Computed values

Task: estimate the r2SCAN+rVV10 result for C2H4ONF (space group #2).
Answer: mean electron mass 1.60 electron masses

Q: What does r2SCAN+U give for V4O5F7 (space group P1)?
A: The elastic constant (C45) is -6.1 GPa, the elastic constant (C46) is 3.6 GPa and the elastic constant (C56) is -16.6 GPa.